Calculated properties

RPBE//r2SCAN+rVV10 run on fluorinated hexagonal wurtzite (P6_3mc) ZnO(10-10) with 11.9 F/nm², ligand transfer F* + Sn(acac)2 → acac* + SnF(acac), which hands acac to a top Zn atom (originally bonded to 4 F and 1 O), 1.34 nm² cell (remark: r2SCAN+rVV10 missed its lab check on barriers; a higher saddle may lie on the way; a lower path may exist; the barrier may be largely the molecule's release from another site; the saddle may be that of another motion; the surface is metastable, as it has a lower form) finished: Ea from the adsorbed state = 1.17 eV, TS energy relative to separated reactants = 1.27 eV, reverse activation energy from the adsorbed products = 0.32 eV
RPBE//r2SCAN+rVV10 run on Ge(111), with one H on each top Ge atom, etch step (*Ge)SiCl3 + HCl(g) → *GeH + SiCl4(g) (HCl breaking the last Si-Ge back bond), 1.25 nm² cell (remark: r2SCAN+rVV10 missed its lab check on barriers) finished: Ea (from the adsorbed state) = 1.99 eV, barrier height relative to the separated reactants = 2.08 eV, reverse activation energy relative to the adsorbed products = 2.70 eV, maximum energy increase from any state to any later state along the reaction path, counting desorption = 2.08 eV
rev-vdW-DF2//r2SCAN+rVV10 run on a-SiO2 with a free-OH surface coverage of 1.4 groups/nm², etch step (*O)3SiF + HF(g) + H2O(g) → (*O)2SiF2 + *OH + H2O(g) (HF breaking the Si-O back bond, with H2O as the proton's relay), at the Si that starts bonded to F at 1.58, O at 1.63, O at 1.63 and O at 1.65 Å, whose 1.65 Å bond breaks, 1.45 nm² cell (remark: r2SCAN+rVV10 missed its lab check on barriers; a barrierless path may exist; a lower path may exist; one patch of a glass that a learned potential made; one site of one small amorphous model; other bonds change too; the saddle covers only part of the step; the surface is metastable, as it has a lower form) finished: Ea (from the adsorbed state) = 0.98 eV, barrier height relative to the separated reactants = -0.09 eV, reverse activation energy relative to the adsorbed products = 2.17 eV
r2SCAN+rVV10 run on bare (001) face of silicon in its (2×1) phase, reaction GeH3C4H9(g) → GeH2C4H9* + H* (dissociative adsorption) at neighbouring atoms of two dimers in one row (bare Si and bare Si), 2.36 nm² cell (remark: this method missed its lab check on barriers; a state with two lone dangling bonds may have a lower, spin-polarized form) finished: activation energy Ea measured from the adsorbed state = 0.38 eV, ETS relative to the separated reactants = -0.46 eV, activation energy of the backward reaction = 2.02 eV, overall energy barrier (largest rise from any state to a subsequent one) = 0.38 eV
rev-vdW-DF2//r2SCAN+rVV10 run on (0001)-oriented beta-Si3N4 with surface concentrations of 6.0 NH2/nm2 and 6.0 NH/nm2, reaction N-GaEt2* + N2H4 → N-GaEt(NHNH2)* + C2H6 (co-reactant's ligand exchange; following N-H* + GaEt3 → N-GaEt2* + C2H6; the grafted Ga is bonded to one N and one NH2 of the surface), 1.50 nm² cell (remark: r2SCAN+rVV10 missed its lab check on barriers) finished: activation energy Ea measured from the adsorbed state = 1.66 eV, ETS relative to the separated reactants = 1.10 eV, barrier for the reverse step from an intermediate = 2.00 eV
rev-vdW-DF2//r2SCAN+rVV10 run on AlN(0001) with co-adsorbed H on surrounding sites, reaction In(CH3)3(g) + NH2* → NH(In(CH3)2)* + CH4(g) (exchange with a surface group; the two bonds swap partners) at a surface Al atom, H on three top atoms in four, a neighbouring Al bears H, 1.00 nm² cell (remark: not checked against measurements; a lower path may exist; other bonds change too; the surface rearranged as it relaxed) finished: barrier height with respect to the start of the path = 2.08 eV, transition state energy with respect to the isolated reactants = 0.28 eV, reverse activation energy from the adsorbed products = 2.43 eV
RPBE//r2SCAN+rVV10 run on Cl-covered Ge(001)-2×1, reaction PH3(g) + Cl* → PH2* + HCl(g) (exchange with a surface group; the two bonds swap partners) at a surface Sn atom next to Ge, 2.56 nm² cell (remark: not checked against measurements) finished: Ea from the adsorbed state = 0.92 eV, transition state energy with respect to the isolated reactants = 1.34 eV, reverse activation energy from the adsorbed products = 0.46 eV, energetic span δE, max(Ej − Ei) with state j after state i, desorption included = 1.34 eV
rev-vdW-DF2//r2SCAN+rVV10 run on otherwise clean silicon(111)-2×2 with adatoms, reaction I* + H* → HI(g) (recombinative desorption) at an adatom and the nearest rest atom (Ge-I and Ge-H), 1.54 nm² cell (remark: r2SCAN+rVV10 missed its lab check on barriers; no saddle was found) finished: forward activation energy = 1.65 eV